Task: estimate the the Bethe-Salpeter equation for an X-ray absorption spectrum (on r²SCAN's bands) result for GaHg<sub>2</sub>AgS<sub>4</sub> in I-42m, tetragonal.
Answer: S K-edge XANES first-peak cross section (BSE) 0.24 Mb